HSE run on interstitial N inside the layer in free-standing monolayer 2H-MoTe2 (remark: the same atoms are lower as another defect; not checked against measurements) finished: binding energy of the free neutral atom to the sheet (positive if bound) = 2.48 eV
HSE06-D3(BJ)//r²SCAN+rVV10 run on bare anatase TiO2(101), etch step CH3Cl(g) → CH3 (on 1 O) + Cl (on 1 Ti) (CH3Cl breaking its C-Cl bond), 1.16 nm² cell (remark: not checked against measurements) finished: ΔE‡ relative to the adsorbed state = 1.71 eV, E_TS relative to the separated reactants = 1.06 eV, E_b,rev = 1.89 eV, E_a,overall (largest rise from any state to a later one) = 1.71 eV
PBEsol ΔSCF on r²SCAN+rVV10 geometries run on (101) face of alpha-cristobalite SiO2 carrying 4.9 hydroxyls per square nanometre as single silanols, O atom (in Cl3HHfLaO2; bonded to Hf and La) of the adsorbed product of the step La-O-H* + HfCl4 → La-O-HfCl3* + HCl (earlier: LaCp3 binds at O-H and loses Cp as CpH, then H2O replaces the grafted group's Cp with OH, releasing CpH (twice)), θ = 0.61 nm⁻² (remark: its lab check passed, but had no case like this; the product may have lower forms) finished: O 1s core ionization energy (relative to the vacuum level of the surface with no adsorbate, calibrated using one experimental peak) = 535.55 eV, O 1s binding energy shift relative to the substrate peak = -2.40 eV
PBEsol ΔSCF on r²SCAN+rVV10 geometries run on clean RuAl(110) surface, Co atom (bonded to 3 C and N, and to 2 Al and Ru of the surface) of intact adsorbed Co(CO)3(NO), θ = 1.00 nm⁻² (remark: its lab check passed, but had no case like this; its calibration, in a metal, may not carry over; at best metastable, as a reacted form is lower; less sure for a transition metal in a compound) finished: Co 2p3/2 core-level binding energy relative to E_F (calibrated against one experimental peak) = 779.04 eV